Pt5Co (Cmmm, orthorhombic) / N12 / density of states within about 0.2 eV of the Fermi level 1.370 states/eV per atom / spin polarisation near the Fermi level -32.73 % / largest spin moment on one atom 1.935 μB
PbAg2Br4(110) surface (C2/m, monoclinic), slab thickness = 8.5 Å / GGA-PBEsol / ionization energy 6.1 eV
SnPt5(100) surface (C2/m, monoclinic), slab thickness = 8.3 Å / r²SCAN / density of states within about 0.2 eV of the Fermi level 0.950 states/eV per atom
Pt2SSe3, In_Pt defect (next to 6 Se) in a sheet, on 1 of 12 sublattice sites / GGA-PBEsol (remark: doubtful) / work function 5.9 eV
GaPtZr4 (I422, tetragonal), Ta_Zr defect, on 1 of 16 sublattice sites / rev-vdW-DF2 / density of states within about 0.4 eV of the Fermi level 1.066 states/eV per atom
HfTi3Br10I2 (Cm) / r²SCAN (remark: doubtful) / net moment 0.1 μB/atom
HfTi4N4 (I4/m), (001) surface, 8.4 Å film / r²SCAN / surface energy 1.6 J/m2
GaNiTa (I4mm, tetragonal) / PET-OMat-S (machine-learned potential) / energy of formation -0.3 eV/atom
NiV(110) surface (P4/mmm, tetragonal), slab thickness = 10.6 Å / HSE06 (remark: doubtful: it includes the strain energy of another functional's geometry) / surface energy 2.9 J/m2
InAgCa2(100) surface (Pmma, orthorhombic), slab thickness = 10.5 Å / r²SCAN / work function 3.1 eV
In6AlP5Sb2 (R3m) / GGA-PBEsol / shear modulus (Hill average) 26.63 GPa / Young's modulus (Hill average) 69.40 GPa / elastic constant C11 97.04 GPa / elastic constant C12 42.18 GPa / elastic constant C13 34.55 GPa
Zn2AuZr (F-43m, cubic) / GGA-PBEsol / density of states within about 0.4 eV of the Fermi level 0.339 states/eV per atom
Sn3Mg (I4/mmm, tetragonal), Ga_Sn defect (site 2 of 2), on 1 of 24 sublattice sites / BEEF-vdW / density of states within about 0.4 eV of the Fermi level 0.489 states/eV per atom
MnFe2Co (P-6m2) / r²SCAN (remark: doubtful; without LO-TO splitting) / top optical phonon 280 cm-1
Ru3Ta2La (P4/mmm, tetragonal), V_La^0 defect, 24 atoms per supercell, pure elements as reference / r2SCAN+SOC (remark: doubtful: it includes the strain energy of another functional's geometry) / defect formation energy 2.2 eV
Fe4Co3Ni (Pmmm) / r²SCAN / density of states within about 0.4 eV of the Fermi level 0.698 states/eV per atom / spin polarisation near the Fermi level -62.19 % / largest spin moment on one atom 3.035 μB